{"compound": "SiO2", "space_group": "C2/m", "system": "S substituting for O (site 2 of 8), 1 in 24", "method": "GW (G₀W₀@r2SCAN)", "calculated widest gap near the Fermi level [eV]": 7.928, "calculated gap between filled and empty levels [eV]": 7.928, "measured": "undoped SiO2 (phase not stated): band gap = 9.0 eV (300 K)"}